{"formula": "amorphous In-Ga-Zn oxide (In:Ga:Zn = 2:1:3)", "case": "O atom (bonded to 1 In and 3 Zn; 2.55 Å from the defect) at interstitial H (charge -1; as a hydroxyl; nearest metals Zn at 2.1 Å, Zn at 2.3 Å, Zn at 2.4 Å, In at 2.5 Å and In at 2.7 Å)", "xc": "HSE06 on r2SCAN geometries", "remark": "such values missed their lab check; a learned potential made the glass; the structure isn't a minimum in HSE06; metals trap two of the electrons, and in HSE06 such forms are almost never as stable as charge +1; includes a lasting rearrangement of the glass; the sign means little, as η is near 1", "quadrupole coupling C_Q of ¹⁷O [MHz]": -3.49}
{"formula": "amorphous mixed oxide of indium, gallium and zinc in the atomic proportions 5:1:6", "case": "O atom (bonded to 1 In, 1 Ga and 2 Zn; 2.96 Å from the defect) at interstitial H (charge +1; as a hydroxyl; nearest metals In at 2.4 Å, Zn at 2.5 Å, In at 2.6 Å, In at 2.7 Å and In at 3.0 Å)", "xc": "HSE06 on r2SCAN geometries", "remark": "such values missed their lab check; a learned potential made the glass", "quadrupole coupling C_Q of ¹⁷O [MHz]": -2.01}
{"formula": "amorphous mixed oxide of indium, gallium and zinc in the atomic proportions 2:1:1", "case": "O atom (bonded to 1 In, 2 Ga and 1 Zn; 3.13 Å from the defect) at interstitial H (charge -1; as H on metal; nearest metals In at 1.8 Å, Ga at 1.9 Å, Ga at 2.7 Å, Ga at 3.2 Å and In at 3.2 Å)", "xc": "DFT (r2SCAN)", "remark": "such values missed their lab check; a learned potential made the glass; the structure isn't a minimum in HSE06; usually not the lowest form at this charge; includes a lasting rearrangement of the glass", "quadrupole coupling C_Q of ¹⁷O [MHz]": -2.24, "field-gradient asymmetry η": 0.66}
{"formula": "a-InGaZnO4 cooled at a rate of 3 × 10¹² K/s", "case": "O atom (bonded to 1 Ga and 2 Zn; 2.78 Å from the defect) at an O vacancy (charge +2; the missing O was bonded to 1 Ga and 2 Zn; nearest metals Zn at 2.2 Å, Ga at 2.7 Å, Zn at 2.8 Å, Zn at 3.0 Å and Ga at 3.5 Å)", "xc": "HSE06 on r2SCAN geometries", "remark": "such values missed their lab check; a learned potential made the glass; includes a lasting rearrangement of the glass", "quadrupole coupling C_Q of ¹⁷O [MHz]": 4.56}